gallium phosphide, H-O pair (H_i–O_P), charge +1, spin 1/2, about Cs symmetry, nucleus: Ga with 4 P at 2.36 Å, 3.74 Å from the atom with the most spin / hybrid DFT (HSE06) (remark: this charge is never the stable one; the isotropic part lacks core polarization) / isotropic hf interaction constant a of ⁶⁹Ga: 78.9 MHz / axial hyperfine coupling constant b of ⁶⁹Ga (with A∥ = a + 2b): 4.92 MHz
monoclinic gallium oxide, Cd substitutional on Ga, charge +1, spin 1, on the Ga site with 6 O at a mean 2.00 Å, about Cs symmetry, nucleus: Ga with 4 O at 1.82 to 1.88 Å, 1.88 Å from the atom with the most spin, mean of 2 alike / DD-PBE0 on HSE06 geometries (remark: the isotropic part lacks core polarization) / isotropic hf interaction constant a of ⁶⁹Ga: -30.4 MHz / axial hyperfine coupling constant b of ⁶⁹Ga (with A∥ = a + 2b): 0.75 MHz
gallium nitride, Fe-B pair (Fe_Ga–B_Ga), charge 0, spin 5/2, about C1 symmetry, nucleus: Ga with 4 N at 1.95 to 1.96 Å, 3.22 Å from the atom with the most spin / r2SCAN on HSE06 geometries (remark: the isotropic part lacks core polarization; in a test radical the isotropic part was over 25% off the all-electron value) / isotropic hf interaction constant a of ⁶⁹Ga: 7.47 MHz / axial hyperfine coupling constant b of ⁶⁹Ga (with A∥ = a + 2b): 0.99 MHz
gallium arsenide, vacancy-As pair (V_Ga–As_Ga), charge -2, spin 1/2, about Cs symmetry, nucleus: Ga with 4 As at 2.45 to 2.46 Å, 10.23 Å from the atom with the most spin, mean of 2 alike / PBEsol on HSE06 geometries (remark: the isotropic part lacks core polarization) / isotropic hf interaction constant a of ⁶⁹Ga: 64.0 MHz / axial hyperfine coupling constant b of ⁶⁹Ga (with A∥ = a + 2b): 1.31 MHz